Computed values

| compound | symmetry | method | remark | E<sub>f</sub> [eV/atom] |
|---|---|---|---|---|
| CuMg<sub>3</sub>O<sub>4</sub> | P2/m | SevenNet-0 (machine-learned potential) | - | -2.14 |
| Pb2ZrSnO6 | P4/mmm | WC | doubtful: it includes the strain energy of another functional's geometry | -2.06 |
| ZrNbO<sub>4</sub> | P-4m2 | WC | doubtful: it includes the strain energy of another functional's geometry | -2.95 |
| Rh<sub>2</sub>GdAs<sub>2</sub> | P4/nmm | PBE+U | - | -0.86 |
| NiCo<sub>7</sub>Fe<sub>2</sub> | P3m1 | SevenNet-l3i5 (machine-learned potential) | - | 0.03 |
| bismuth orthoniobate | Pmn2<sub>1</sub> | DFT (PBE) | - | -2.05 |
| RuNb<sub>2</sub>ZrSi<sub>4</sub> | Pm | DFT (PBEsol) | - | -0.64 |
| AlMgNaSe<sub>3</sub> | C2/c | r2SCAN meta-GGA | - | -1.07 |